DFT results

According to SCAN+rVV10, SiPd$_2$ (No. 139) (+1.12% shear strain between [100] and [001]) has a density of states within about 0.2 eV of the Fermi energy of 0.326 states/eV per atom, an energy relative to the unstrained structure of 0.447 meV/atom and a shear stress σ$_s$ of 0.847 GPa. At the r²SCAN level, the Co-Ni-Cu-Sn compound CoNi$_2$CuSn$_4$ (No. 156) (+2.25% shear strain between [0001] and [11-20]) shows a density of states within about 0.2 eV of the Fermi energy of 0.554 states/eV per atom, an energy relative to the unstrained structure of 2.007 meV/atom and a shear stress σ$_s$ of 1.653 GPa. At the GGA-PBEsol level, Mg$_3$MnN$_2$O (No. 123) shows a density of states within about 0.2 eV of the Fermi energy of 0.278 states/eV per atom, a spin polarization ratio near the Fermi energy of 37.30 %, a modulus of rigidity (Hill average) of 94.70 GPa, an E$_{Hill}$ of 228.1 GPa, an elastic stiffness c11 of 241.5 GPa and an elastic stiffness c12 of 50.78 GPa. According to rev-vdW-DF2, niobium selenide (Nb$_5$Se$_2$) (No. 139) has a density of states within about 0.2 eV of the Fermi energy of 0.778 states/eV per atom. According to r2SCAN+rVV10, WTiS2Se2 (P3m1) (on the lattice of WZrS2Se2) has a density of states within about 0.2 eV of the Fermi energy of 0.402 states/eV per atom. According to WC, Pd2Si3 (P63/mmc) (on the lattice of Pd2Ge3) has a density of states within about 0.2 eV of the Fermi energy of 0.330 states/eV per atom. According to WC, hcp Ni (P63/mmc) (+3% uniaxial strain along [0001], other dimensions held) has a density of states within about 0.2 eV of the Fermi energy of 1.950 states/eV per atom, an avg. Fermi velocity v$_F$ of 2.227 10⁵ m/s, a spin polarization ratio near the Fermi energy of -82.25 % and a highest spin moment of any atom of 0.665 μ_B. Experiment gives unstrained Ni (fcc, Fm-3m) an ordered moment of 0.6 μB (for Ni, 0 K, neutron diffraction). At the GGA-PBEsol level, the V-Pd-Pt compound V$_3$Pd$_2$Pt (No. 123) shows a density of states within about 0.2 eV of the Fermi energy of 0.850 states/eV per atom. At the r2SCAN+D3(BJ) level, Sr2CdGeN (P21/m) (-2% biaxial strain in the (001) plane) shows a density of states within about 0.2 eV of the Fermi energy of 0.417 states/eV per atom and a mean in-plane stress σ$_∥$ (positive = tensile) of -2.230 GPa. At the r²SCAN level, the Nb-W compound Nb$_5$W$_4$ (No. 139) shows a density of states within about 0.2 eV of the Fermi energy of 0.774 states/eV per atom. According to WC, rutile VO2 (P42/mnm) has a density of states within about 0.2 eV of the Fermi energy of 0.502 states/eV per atom, a spin polarization ratio near the Fermi energy of 84.70 % and a highest spin moment of any atom of 0.883 μ_B. At the TPSS level, titanium vanadium boride (TiVB$_6$) (No. 8) shows a density of states within about 0.2 eV of the Fermi energy of 0.221 states/eV per atom. According to LDA, magnesium scandium zirconium oxide (MgSc$_2$ZrO) (No. 123) has a density of states within about 0.2 eV of the Fermi energy of 0.617 states/eV per atom. According to GGA-PBEsol, the Fe-Co-Pd compound Fe$_3$Co$_5$Pd$_2$ (No. 156) has a density of states within about 0.2 eV of the Fermi energy of 1.121 states/eV per atom, a spin polarization ratio near the Fermi energy of -63.63 % and a highest spin moment of any atom of 2.623 μ_B. According to LDA, the Ta-Os compound Ta$_3$Os (No. 223) (+0.75% uniaxial strain along [110]) has a density of states within about 0.2 eV of the Fermi energy of 0.595 states/eV per atom. According to LDA, lithium iridium copper oxide (LiIr$_2$CuO$_6$) (No. 146) (on the lattice of LiIr2AgO6) has a density of states within about 0.2 eV of the Fermi energy of 0.675 states/eV per atom. According to GGA-PBEsol, WPt2Co (Cmcm) has a density of states within about 0.2 eV of the Fermi energy of 0.896 states/eV per atom, a spin polarization ratio near the Fermi energy of -34.66 %, a highest spin moment of any atom of 0.413 μ_B, a magnetocrystalline anisotropy K per atom (K > 0 for an easy axis) of -0.071 meV/atom, a MAE density (easy axis if positive) of -0.822 MJ/m³ and an orbital contribution to the magnetic moment of the most magnetic element of 0.014 μ_B. According to r2SCAN+SOC, the Mo-Ni-Pt compound Mo$_2$NiPt (No. 25) (at 4 GPa) has a density of states within about 0.2 eV of the Fermi energy of 0.756 states/eV per atom and an avg. Fermi velocity v$_F$ of 3.423 10⁵ m/s. At the GGA-PBEsol level, Hf$_4$GaGeC$_2$ (No. 187) shows a density of states within about 0.2 eV of the Fermi energy of 0.326 states/eV per atom, a modulus of rigidity (Hill average) of 108.7 GPa, an E$_{Hill}$ of 265.3 GPa, an elastic stiffness c11 of 302.2 GPa, an elastic stiffness c12 of 80.44 GPa and an elastic stiffness c13 of 94.25 GPa. According to GGA-PBEsol, the Cu-Zn-Ga compound Cu$_5$Zn$_2$Ga (No. 139) has a density of states within about 0.2 eV of the Fermi energy of 0.281 states/eV per atom. At the GGA-PBEsol level, niobium carbide (Nb$_2$C) (No. 164) shows a density of states within about 0.2 eV of the Fermi energy of 0.492 states/eV per atom. According to r²SCAN, hafnium vanadium indium carbide (HfV$_3$In$_2$C$_2$) (No. 156) has a density of states within about 0.2 eV of the Fermi energy of 0.644 states/eV per atom. At the LAK level, Rh4CuAl5 (P4/mmm) shows a density of states within about 0.2 eV of the Fermi energy of 0.223 states/eV per atom. At the r²SCAN level, ScPdCu3Ni (R3m) (+1.5% biaxial strain in the (0001) plane, other dimensions held) shows a density of states within about 0.2 eV of the Fermi energy of 0.431 states/eV per atom, an energy relative to the unstrained structure of 6.077 meV/atom and a mean in-plane stress σ$_∥$ (positive = tensile) of 4.921 GPa.